Formula  Space group  Case  Theory  Result
orthorhombic MnFe$_2$Pt$_3$Ni$_6$  Pmm2  -  DFT-r2SCAN  density of states within about 0.4 eV of the Fermi level 0.524 states/eV per atom; spin polarisation near the Fermi level -40.44 %; largest spin moment on one atom 3.820 μB
orthorhombic Pb$_2$ZrSnO$_6$  Amm2  under an applied pressure of 9 GPa  DFT (LDA)  computed band gap 2.6 eV